At the r2SCAN level, Zn2PbO3 [Immm, no. 71] shows a Debye temperature ΘD from the average sound velocity of 347.6 K.